Computed values

r2SCAN run on V2MnFeIr2Al2 (space group P-4m2) finished: V 3d partial density of states at the Fermi level per eV per V atom = 0.43, Mn 3d partial density of states at the Fermi level per eV per Mn atom = 0.18, Fe 3d partial density of states at the Fermi level per eV per Fe atom = 0.35, Ir 5d partial density of states at the Fermi level per eV per Ir atom = 0.14, Al 3p partial density of states at the Fermi level per eV per Al atom = 0.049
r2SCAN+rVV10 run on AuIn4S3 (space group Pmmn) finished: Au 5d partial density of states at the Fermi level per eV per Au atom = 0.057, In 5s partial density of states at the Fermi level per eV per In atom = 0.11, In 5p partial density of states at the Fermi level per eV per In atom = 0.19, S 3p partial density of states at the Fermi level per eV per S atom = 0.11
r2SCAN run on Li2ZnSi (space group P63/mmc) finished: Zn 3d partial density of states at the Fermi level per eV per Zn atom = 0.009, Si 3p partial density of states at the Fermi level per eV per Si atom = 0.22
r2SCAN run on Ca3Mg2Ag3 (space group P63/mcm) finished: Ca 3d partial density of states at the Fermi level per eV per Ca atom = 0.64, Ag 4d partial density of states at the Fermi level per eV per Ag atom = 0.028